Simulation summary

Dy2MgPd2 (P4/mbm); r²SCAN; minimum over directions of the r2SCAN phonon-limited resistivity ρ at 300 K 31.39 micro-ohm cm; ratio of the largest to the smallest principal resistivity calculated with r2SCAN 1.75; phonon contribution to the resistivity at 77 K (Ziman formula, r2SCAN meta-GGA) 7.59 micro-ohm cm; temperature coefficient of resistivity (TCR) due to electron-phonon scattering at 300 K, calculated with r2SCAN 0.345 % per K; Drude relaxation time at 300 K 8.5 fs; ħω_p (r²SCAN) 3.95 eV